{"compound": "initially bare TiN(100), then modified (added Cl: 16.8 per nm²)", "system": "recoil ejection of TiCl3 from the surface, kick along the outward normal to the group TiCl3 as a whole, which has 3 Ti-Cl bonds to the surface and whose Ti lies 1.69 Å below the highest atom, 0.71 nm² cell at 0 K", "method": "r2SCAN molecular dynamics", "remark": "not checked against measurements", "outward kinetic energy left to the TiCl3 once it has escaped (estimated after a recoil of 4.29 eV) [eV]": 1.69}